Calculated properties

compound & space group & functional & formation energy [eV per atom] \\
\hline
In$_{2}$Al$_{5}$N$_{4}$As$_{3}$ & Cm, no. 8 & DFT-PBEsol & -0.52 \\